Simulation summary

formula & space group & system & functional & result \\
\hline
orthorhombic SrSn$_4$SeS$_4$ & Imm2 & - & r²SCAN & volume 25.9 Å³ per atom \\
SnGe2C & R3m & -1% biaxial strain in the (0001) plane & GGA-PBEsol & density of states within about 0.2 eV of the Fermi level 0.091 states/eV per atom; energy relative to the unstrained cell 2.592 meV/atom; mean in-plane stress, positive in tension -2.146 GPa \\